First-principles data

lanthanum nickel germanide (LaNi5Ge2) (space group Immm) by r²SCAN => Vzz at the La nucleus -6.64 ×10²¹ V/m², (Vxx − Vyy)/Vzz at the La site 0.52, absolute value of the nuclear quadrupole coupling constant of lanthanum 33.1 MHz, highest-frequency La NQR line 6.89 MHz, Vzz at the Ge nucleus 5.44 ×10²¹ V/m², (Vxx − Vyy)/Vzz at the Ge site 0.72
magnesium nickel silicide (MgNi6Si4) (space group P-6m2) by r²SCAN => unscreened plasma frequency 3.92 eV, √⟨v_F²⟩ 4.87 ×10⁵ m/s, product of resistivity and mean free path 17.0 ×10⁻¹⁶ Ω m², lowest free-carrier plasma energy 3.66 eV, maximum plasma energy ħω_p 4.41 eV, product of resistivity and electron mean free path along the most favourable axis 12.7 ×10⁻¹⁶ Ω m²
NaClO2 (space group C2/c) by r²SCAN => elastic tensor component C11 86.4 GPa, elastic tensor component C12 19.2 GPa, elastic tensor component C13 21.2 GPa, elastic tensor component C22 42.5 GPa, elastic tensor component C23 6.7 GPa, elastic tensor component C33 52.4 GPa
scandium cobalt germanide (Sc3Co2Ge3) (space group Cmcm) by r²SCAN => interband imaginary permittivity ε″ at 0.5 eV 33, interband imaginary permittivity ε″ at 0.75 eV 27, interband imaginary permittivity ε″ at 1 eV 33, interband imaginary permittivity ε″ at 1.25 eV 25, interband imaginary permittivity ε″ at 1.5 eV 25, interband imaginary permittivity ε″ at 2 eV 17
Hg2As3Cl (space group C2/c) by r²SCAN+rVV10 => effective mass of electrons 0.43 m₀
rubidium calcium vanadium fluoride (Rb2CaVF6) (space group Fm-3m) by r²SCAN+U => net magnetic moment μ 0.00 μB/atom
ZrScCS (space group P-3m1) by r²SCAN => band center ε_3p − EF of occupied S states -4.72 eV
barium silver phosphide (BaAg2P2) (space group I4/mmm) by r²SCAN => Fermi-level DOS projected onto Ba 5d orbitals (per eV per Ba atom) 0.27, Fermi-level DOS projected onto Ag 4d orbitals (per eV per Ag atom) 0.029, Fermi-level DOS projected onto P 3p orbitals (per eV per P atom) 0.12
Y2PS (space group P4/mmm) by r²SCAN => spectral reflectance R(λ) at 450 nm 21 %, spectral reflectance R(λ) at 550 nm 16 %, spectral reflectance R(λ) at 633 nm 9 %, spectral reflectance R(λ) at 650 nm 10 %
N2H8Cu3P4O12F4 (space group P21/c) by r²SCAN+rVV10 => net magnetic moment μ 0.00 μB/atom
W-Ni-Ir compound W2Ni5Ir2 (space group P-1) by r²SCAN => unscreened plasma frequency 3.03 eV, √⟨v_F²⟩ 2.33 ×10⁵ m/s, product of resistivity and mean free path 14.0 ×10⁻¹⁶ Ω m², lowest free-carrier plasma energy 2.78 eV, maximum plasma energy ħω_p 3.26 eV, product of resistivity and electron mean free path along the most favourable axis 12.3 ×10⁻¹⁶ Ω m²
Sr2Pd4AlGe3 (space group P-4m2) by r²SCAN => abs. cross section per particle volume (small sphere in water, 400–700 nm) 36 μm²/μm³, abs. cross section per particle volume (small sphere in water, 700–1350 nm) 5.3 μm²/μm³
La-Fe-Al compound LaFeAl (space group C2/m) by r²SCAN => shear modulus G 31.0 GPa, Young modulus 78.6 GPa, lateral contraction ratio ν 0.27, density ρ 5.62 g/cm³, bulk modulus 53.9 GPa, elastic anisotropy (universal index) 2.0
Hf2AlB6 (space group P6/mmm) by r²SCAN => optical dielectric constant (real part, 633 nm) 5.4, dielectric loss factor ε″ at 633 nm wavelength 18
Al7Mg3Si4O22 (space group Amm2) by r²SCAN => net magnetic moment μ 0.03 μB/atom
lutetium ruthenium oxide (LuRu3O9) (space group P21/m) by r²SCAN => average Lu Bader charge 2.26 e, average Ru Bader charge 2.14 e, average O Bader charge -0.96 e
Ti-Ta-Ir compound Ti6TaIr5 (space group Cmmm) by r²SCAN => electronic density of states at the Fermi level N(EF) 0.47 per eV per atom
Mg-Cr-Zn compound Mg14CrZn (space group Amm2) by r²SCAN => Vzz at the Cr nucleus 0.48 ×10²¹ V/m², (Vxx − Vyy)/Vzz at the Cr site 0.77, absolute value of the nuclear quadrupole coupling constant of chromium 1.74 MHz, highest-frequency Cr NQR line 0.950 MHz, Vzz at the Zn nucleus -1.30 ×10²¹ V/m², (Vxx − Vyy)/Vzz at the Zn site 0.14
Ca-Pd-Sn compound Ca2Pd3Sn5 (space group Cmc21) by r²SCAN => ΔHf -0.66 eV per atom
ordered PdTe1.5Se0.5 (space group C2/m) by r²SCAN+rVV10 => electronic density of states at the Fermi level N(EF) 0.37 per eV per atom
La4O8PCl (space group Pmn21) by r²SCAN => formation energy relative to the convex hull 24 meV atom⁻¹, crystal binding energy relative to isolated atoms 6.56 eV per atom, density ρ 5.40 g/cm³
Sr-Ca-Au compound SrCa3Au (space group P21/m) by r²SCAN => first-neighbor distance r(Ca–Au) 2.96 Å, first-neighbor distance r(Sr–Au) 3.32 Å
lanthanum silver antimonide (La2AgSb4) (space group P-4m2) by r²SCAN+rVV10 => optical dielectric constant (real part, 633 nm) 1.6, dielectric loss factor ε″ at 633 nm wavelength 8.4
Ba-Au compound Ba4Au (space group Pm-3m) by r²SCAN => electronic density of states at the Fermi level N(EF) 0.60 per eV per atom